DFT results

Compound	Space group	Method	Absorptive part ε2 of the interband dielectric function averaged from 800 to 2500 nm
InTiCu2	P6_3/mmc	r2SCAN	27
AuYbSi	Imm2	r2SCAN	29